{"formula": "acetic acid adsorbed on fluorinated wurtzite ZnO(0001), with 5.6 bridging F per nm²", "case": "molecularly adsorbed at 0.92 per nm²", "xc": "r²SCAN+rVV10", "remark": "the slab has an unscreened polarization field; at best metastable, as a reacted form is lower in r2SCAN+rVV10", "deformation energy of the surface [eV]": 0.38, "deformation energy of the adsorbate [eV]": 0.25, "interaction energy of the deformed adsorbate and surface [eV]": -2.23, "nonlocal dispersion term of the adsorption energy [eV]": -0.27}
{"formula": "XeF2/m-HfO2(001) (clean surface)", "case": "molecularly adsorbed at 0.95 per nm²", "xc": "r²SCAN+rVV10", "remark": "the surface is metastable, as it has a lower form; at best metastable, as a reacted form is lower in r2SCAN+rVV10", "deformation energy of the surface [eV]": 0.22, "deformation energy of the adsorbate [eV]": 0.12, "interaction energy of the deformed adsorbate and surface [eV]": -1.28, "nonlocal dispersion term of the adsorption energy [eV]": -0.23, "zero-point energy change on adsorption [eV]": 0.02, "highest harmonic wavenumber of the adsorbate [cm-1]": 544}